formula  space group  case  method  remark  result
MgO (magnesium oxide)  -  aluminum at an interstitial site (Al_i), q = +1, defect density 1×10²⁰ cm⁻³, without phonon-carrier scattering  r2SCAN + T-matrix and Boltzmann transport  this method missed its lab check on dopants that give free carriers; the defect's scattering is probably a little low  lattice thermal conductivity κ_L at room temperature for a boundary mean free path of 20 nm 12.8 W m⁻¹ K⁻¹; lattice thermal conductivity κ_L at room temperature for a boundary mean free path of 100 nm 17.8 W m⁻¹ K⁻¹; lattice thermal conductivity κ_L at room temperature for a boundary mean free path of 1000 nm 23.1 W m⁻¹ K⁻¹
a single Co adatom on two layers of pseudomorphic Rh on Cu(111)  -  -  r2SCAN+rVV10  this method missed its lab check on metal adatoms; probably depends on the cell's size; the slab's magnetism may be an artefact; the added element's arrangement is assumed  adsorption energy relative to the free atom (negative = bound) -4.870 eV
SiH2I2* dissociation to SiHI2* + H* over Si-precovered, Si-terminated tetragonal WSi2(112) (14.5 adatoms/nm²)  -  surface cell area 1.24 nm²  harmonic transition-state theory on rev-vdW-DF2  this method missed its lab check on clean surfaces' barriers; the surface itself rearranges; the layer rearranges into a lower form than its reference; the search may have missed a lower arrangement of the layer  log10 γ at 300 °C, γ = reaction probability per gas-surface collision -0.2
cubic BAs  F-43m, cubic  hydrogen at an interstitial site (H_i), charge +1, Cs symmetry, atom: the defect's H, with 1 B and 1 As as neighbours  DFT (r2SCAN)  nearly free or unstable along this axis, and far from harmonic  self-force constant along the softest principal axis with the rest of the lattice frozen 0.23 eV/Å²
the reaction Al(CH3)3* → Al(CH3)2* + CH3* on Pt(111)  -  -  r2SCAN+rVV10//rev-vdW-DF2  the same calculation in rev-vdW-DF2 missed its lab check; a bond is so stretched that an adsorbate may be little more than its pieces; a reactant or product has no intact minimum; further bonds break past the saddle  reaction barrier measured from the adsorbed reactant 0.07 eV
Zn at the Σ13 (510)[001] symmetric tilt grain boundary in bcc Mo  -  1.32 solute atoms per nm²  DFT (r2SCAN)  this method missed its lab check  impurity segregation energy at its preferred segregation site, relative to its preferred site in bulk molybdenum (negative if bound) -0.65 eV
scission of the In-O linkage in In(OH)2(H2O)-OSn(OH)3, a cluster model for an oxide containing In, Ga, Zn or Sn such as IGZO or ITO, by H3PO4 in water  -  explicit solvation by 3 further H2O, 1 mol dm⁻³ etchant, mechanism in which the metal first coordinates the new ligand  ωB97M-V/C-PCM//B3LYP-D4  this method missed its lab check; the change with temperature is unreliable; the metal has fewer neighbors than in many solids, so may react far more easily than its film; the metal may hold too few waters; ωB97M-V's barriers on metals are below measured ones; forms with a further bridge, which can be much lower, were left out  per-bond log10 TST rate (rate in s⁻¹) for 1 M etchant at T = 80 °C 8.8; per-bond log10 TST rate (rate in s⁻¹) for 1 M etchant at T = 160 °C 9.5
gaseous FeBr(CO)  -  name: bromo(carbonyl)iron  G0W0@ωB97X-D3(BJ)//ωB97X-D3(BJ)  not checked against measurements  negative of the energy of occupied level 7 relative to vacuum, counted from the highest, degenerate levels grouped 11.4 eV; negative of the energy of occupied level 8 relative to vacuum, counted from the highest, degenerate levels grouped 12.3 eV; negative of the energy of occupied level 9 relative to vacuum, counted from the highest, degenerate levels grouped 16.4 eV; negative of the energy of occupied level 10 relative to vacuum, counted from the highest, degenerate levels grouped 16.5 eV; negative of the energy of occupied level 11 relative to vacuum, counted from the highest, degenerate levels grouped 16.7 eV; negative of the energy of occupied level 12 relative to vacuum, counted from the highest, degenerate levels grouped 19.8 eV
pristine anatase TiO2(101)  -  surface Ti atom (bonded to 5 O, and to Cl of the adsorbate; 0.6 Å below the adsorbate-free surface's top heavy atom) beside reacted SiCl4 (split into Cl3Si (on O and Ti) and Cl (on Ti)), coverage = 0.86/nm2  HSE06 ΔSCF on r2SCAN+rVV10 geometries  its lab check passed, but had no case like this; its calibration, in a metal, may not carry over; other products may be lower; less sure for a transition metal in a compound  Ti 2p3/2 BE (vs. E_vac of the adsorbate-free surface, one-point calibration to experiment) 463.84 eV
GaN (gallium nitride)  -  arsenic–iron defect pair (As_N–Fe_Ga), charge +1, spin 2, about C3v symmetry, nucleus: Ga with 4 N at 1.94 to 2.00 Å, 4.66 Å from the atom with the most spin  r2SCAN on HSE06 geometries  may be spin-contaminated; the isotropic part lacks core polarization; in a test radical the isotropic part was over 25% off the all-electron value  isotropic hyperfine parameter a(⁶⁹Ga) 1.94 MHz; axial hyperfine coupling constant b of ⁶⁹Ga (with A∥ = a + 2b) 0.52 MHz
amorphous In-Zn mixed oxide with a molar In-to-Zn ratio of 1:5  -  O atom (neighbours Zn at 1.96 Å (which has 4 O), Zn at 1.99 Å (4 O), Zn at 2.00 Å (4 O), In at 2.12 Å (5 O)), undefected host, quenched structure no. 5  DFT (r2SCAN)  not checked against measurements; a learned potential made the glass  O 1s binding energy shift in the initial-state approximation, relative to the O mean in the pristine film 0.01 eV
dissociation of adsorbed O2 into 2 adsorbed O on Rh(211) precovered with 1.7 MeCp per nm²  -  surface cell area 1.78 nm²  harmonic transition-state theory on r2SCAN+rVV10//rev-vdW-DF2  the same calculation in rev-vdW-DF2 missed its lab check on clean surfaces' barriers; the layer has a lower arrangement that the search missed; counts from the reactant's rearranged layer; the top may be too high, as its layer is in a higher form than the reactant's; the slab's lower magnetic state isn't used  log10 k_b (s⁻¹ per site, unit coverages) at 300 °C -11.0
gaseous TeOF4  -  name: tetrafluorooxotellurium  G0W0@ωB97X-D3(BJ)//ωB97X-D3(BJ)  not checked against measurements  negative of the energy of occupied level 2 relative to vacuum, counted from the highest, degenerate levels grouped 13.4 eV; negative of the energy of occupied level 3 relative to vacuum, counted from the highest, degenerate levels grouped 15.1 eV; negative of the energy of occupied level 4 relative to vacuum, counted from the highest, degenerate levels grouped 16.0 eV; negative of the energy of occupied level 5 relative to vacuum, counted from the highest, degenerate levels grouped 16.5 eV; negative of the energy of occupied level 6 relative to vacuum, counted from the highest, degenerate levels grouped 17.4 eV; negative of the energy of occupied level 7 relative to vacuum, counted from the highest, degenerate levels grouped 18.1 eV
the reaction CH3OH* → CH3O* + H* on Ru(0001) precovered with 5.9 CO per nm²  -  1.02 nm² cell  rev-vdW-DF2  not checked against measurements  energy change of the surface reaction, each species adsorbed on its own -0.52 eV
α-cristobalite SiO2(101) surface with 4.9 single silanol groups per nm²  -  N atom (in C6H18N3V; bonded to 2 C and V; one of 3 alike) of the adsorbed product of the step O-H* + V(NMe2)4 → O-V(NMe2)3* + HNMe2, coverage = 0.61/nm2  HSE06 ΔSCF on r2SCAN+rVV10 geometries  not checked against measurements; the product may have lower forms  N 1s XPS peak shift in binding energy, referenced to N with 3 bonded H neighbours in NH3 vapour -1.94 eV
monoclinic ZrO2  -  niobium at the zirconium position (Nb_Zr), charge -1, spin 1, about C1 symmetry, nucleus: O with 3 Zr at 2.15 to 2.22 Å and 1 Nb at 2.28 Å, 2.28 Å from the atom with the most spin  hybrid DFT (HSE06)  -  ¹⁷O HFC principal value A_ii (lowest in magnitude) 0.22 MHz; intermediate-magnitude principal value of the ¹⁷O hyperfine tensor -1.80 MHz; largest-magnitude principal value of the ¹⁷O hyperfine tensor 3.59 MHz; core correction A_1c to the ¹⁷O Fermi-contact hyperfine coupling 0.79 MHz
(Mg, W)-codoped t-HfO2 (P42/nmc) with dopants on 6.25% and 6.25% of cation sites, respectively  -  0 GPa, Hf28Mg2W2O64 quasirandom supercell, single configuration  DFT (LDA)  the same calculation in r2SCAN+rVV10 missed its lab check; the tetragonal cell is distorted, and is tetragonal only on average  energy referenced to the polar Pca21 structure 42.0 meV per formula unit
an intermediate of the gas-phase ligand exchange Ni(Me-amd)2 + SiH2Cl2 → Ni(Me-amd)Cl + SiH2ClN(C(CH3)(NCH3))(CH3)  -  singlet, with both the old and the new bonds; Me-amd: N,N'-dimethylacetamidinate  ωB97X-D3(BJ)  spin-contaminated  entropy minus the summed entropies of the isolated reactants, all at 1 bar and 298 K -196.9 J/(mol K); bond length d_Ni–Si of the additional bond between the two reacting species 2.55 Å; MBO of the extra Ni–Si bond between the two reactants 0.29; bond length d_Ni–H of the additional bond between the two reacting species 1.64 Å; MBO of the extra Ni–H bond between the two reactants 0.35; net Hirshfeld charge on the first reactant moiety 0.30 e
surface-hydroxylated m-HfO2(001) (7.6 OH_br/nm²)  -  O atom (bonded to O and Hf of the surface; accepting an H bond from O) of adsorbed atomic O, coverage = 0.95/nm2  r2SCAN ΔSCF on r2SCAN+rVV10 geometries  its lab check passed, but had no case like this; less sure, as electrons probably drifted into a level that the hole pulls down  O 1s BE (vs. E_vac of the adsorbate-free surface, one-point calibration to experiment) 536.73 eV; binding energy offset of the oxygen 1s photoemission peak from the substrate's own peak 1.43 eV; final-state contribution to the O 1s core-level shift relative to the substrate peak 0.44 eV
amorphous In-Ga-Zn-O (In:Ga:Zn = 5:1:3)  -  O atom (bonded to 1 Ga and 2 Zn; to 1 In, 1 Ga and 1 Zn without the defect; 2.76 Å from the defect) at interstitial H (charge -1; as H on metal; nearest metals Zn at 1.7 Å, In at 1.9 Å, Zn at 2.6 Å, In at 3.2 Å and In at 3.3 Å)  DFT (r2SCAN)  not checked against measurements; a learned potential made the glass; usually not the lowest form at this charge; includes a lasting rearrangement of the glass; without the cell's charged background, about 0.2 eV higher per unit of positive charge; with the core hole its sign may differ  O 1s binding energy shift in the initial-state approximation, relative to the O mean in the pristine film -0.63 eV; initial-state O 1s core-level shift (CLS) from the same atom's binding energy in the pristine structure -0.26 eV
the aqueous cleavage of the Si-N bond of Si(OH)3-NHSiH3 (a cluster model of silicon nitride) by acid hydrolysis with H3O⁺  -  6 further explicit waters, etchant at 1 mol/L, associative path  ωB97M-V/SMD//B3LYP-D4  this method missed its lab check; ωB97M-V's Si-N barriers are far below those from measured etch rates  ΔG‡ at 25 °C (maximum rise in G from the reactants or any prior minimum) 34.4 kJ mol⁻¹; per-bond log10 TST rate (rate in s⁻¹) for 1 M etchant at T = 25 °C 6.8; Eyring log(k_2/M⁻¹ s⁻¹) per bond at 25 °C and infinite dilution 6.8
monoclinic Ga2O3  -  lithium–lithium defect pair (Li_Ga–Li_i), charge 0, spin 1/2, on the Ga site with 4 O at a mean 1.84 Å, about C1 symmetry, nucleus: O with 3 Ga at 1.85 to 1.99 Å, 2.5 Å from the atom with the most spin  hybrid DFT (HSE06)  a lower, rearranged state exists  ¹⁷O isotropic hyperfine coupling constant -33.4 MHz; ¹⁷O anisotropic hfi parameter (A∥ − a)/2 -23.4 MHz; ¹⁷O quadrupolar coupling constant C_Q 3.38 MHz; asymmetry parameter η 0.08; N↑ − N↓ in the atom's Voronoi cell 0.133 electrons; atomic s spin population ρ_s (PAW sphere) 0.005 electrons
hexagonal La2O3  P-3m1, trigonal  hafnium–vacancy defect pair (Hf_La–V_O), charge 0, spin 1/2, on the O site with 4 La at a mean 2.39 Å, about Cs symmetry, nucleus: Hf with 4 O at 2.04 to 2.19 Å, part of the defect, 3.49 Å from the atom with the most spin  r2SCAN on HSE06 geometries  this charge is never the stable one  N↑ − N↓ in the atom's Voronoi cell 0.039 electrons
nitrogen vacancy with an added oxygen atom near the interface of Si3N4 deposited on the polar faces of Al0.25Ga0.75N  -  interface 2, Al0.25Ga0.75N (000-1) (N face)/amorphous Si3N4, d = 1.4 Å into the Si3N4  hybrid DFT (HSE06)  one site in one model  total spin moment in charge state -1 0.00 Bohr magnetons; minimum bond length at the O atom (O–Si bond), charge state -1 1.616 Å; IAO charge of the O atom, charge state -1 -0.90 e
ZnO (zinc oxide)  -  silver–lithium defect pair (Ag_Zn–Li_i), charge +1, spin 1/2, about Cs symmetry, nucleus: O with 3 Zn at 1.95 to 1.99 Å and 1 Ag at 2.03 Å, 2.03 Å from the atom with the most spin  r2SCAN on HSE06 geometries  in a test radical the isotropic part was over 25% off the all-electron value  ¹⁷O isotropic hyperfine coupling constant -26.7 MHz; ¹⁷O anisotropic hfi parameter (A∥ − a)/2 -26.6 MHz
InGaZnO4 in a low-density amorphous state at 5.24 g/cm³  -  O atom (neighbours Ga at 1.98 Å (which has 5 O), Ga at 2.05 Å (4 O), In at 2.08 Å (3 O); 2.33 Å from the defect) at an O vacancy with one H 2.5 Å away (charge 0; as H on metal; the missing O was bonded to 1 In, 1 Ga and 1 Zn; the metals nearest to the vacant site are In at 2.0 Å, Zn at 2.2 Å, In at 2.6 Å, Ga at 3.1 Å and Zn at 3.1 Å)  HSE06 on r2SCAN geometries  a learned potential made the glass; this form is never the stable one in HSE06  s contribution to the local spin moment in the PAW sphere 0.003 electrons; p spin population ρ_p inside the atom's PAW sphere 0.061 electrons
single Pd adatom on bare C54-TiSi2(001)  -  reacted surface configurations included  RPBE  the same calculation in r2SCAN+rVV10 missed its lab check; may include a change of the surface itself; it reacts with the surface, and a lower structure may well be missing; the thin slab distorts; the surface is metastable, as it has a lower form  energy gain on adsorption of an isolated atom, E(slab) + E(free atom) − E(adatom/slab) 4.12 eV
α-AlF3(01-12) with one extra AlF3 formula unit  -  ligand transfer F* + CCl4 → Cl* + CFCl3, which hands Cl to the added Al atom (originally bonded to 5 F), 1.92 nm² surface cell  rev-vdW-DF2//r2SCAN+rVV10  r2SCAN+rVV10 missed its lab check on barriers; a higher saddle may lie on the way; the barrier may be largely the molecule's release from another site; the products lie above the transition state  barrier height measured from the adsorbed state 1.12 eV; TS energy relative to separated reactants 0.58 eV
isolated Rh atom adsorbed on the basal plane of single-layer 1T-HfS2  -  -  transition-state theory on r2SCAN+rVV10  this method missed its lab check on barriers  per-path rate constant for hopping in the lowest-barrier direction at 25 °C 0.024 s⁻¹; per-path rate constant for hopping in the lowest-barrier direction at 100 °C 17 s⁻¹; per-path rate constant for hopping in the lowest-barrier direction at 250 °C 30000 s⁻¹; per-path rate constant for hopping in the lowest-barrier direction at 400 °C 1.9e+06 s⁻¹
AlN (aluminum nitride)  -  lithium–magnesium defect pair (Li_Al–Mg_Al), charge -1, spin 1, about Cs symmetry, nucleus: Li with 4 N at 1.92 to 2.23 Å, part of the defect, 2.15 Å from the atom with the most spin  hybrid DFT (HSE06)  -  ⁷Li principal hyperfine coupling constant of smallest magnitude -0.87 MHz; ⁷Li A-tensor eigenvalue with the second-largest absolute value -3.37 MHz; ⁷Li principal hyperfine coupling constant of largest magnitude -7.37 MHz
bare Si(100), with buckled dimers (p(2×2))  -  one impact of a neutral 25 eV Ar atom, incident at 75° from the normal, on a line that passes 0.90 Å from Si at the top and 1.96 Å from Si 0.7 Å below the top, slab at 0 K  r2SCAN+rVV10 on r2SCAN geometries  not checked against measurements; one trajectory, not a mean; too near zero to tell its sign  total-energy difference, final state (relaxed slab, departed species at rest) minus initial state (undisturbed slab, free projectile) 0.24 eV
additional Cl atom in a-Ir45Ta55  -  in one cell, at the highest saddle of the easiest endless path, with nearby atoms Ta 2.35, Ir 2.38, Ta 2.38, Ta 2.39, Ir 2.50, Ta 2.91 Å away  DFT (r2SCAN)  a learned potential made the glass  net Bader charge of the chlorine atom -0.86 e; estimated partial volume per Cl atom 16.6 Å^3; maximum host-atom displacement d_max (found for tantalum) 0.51 Å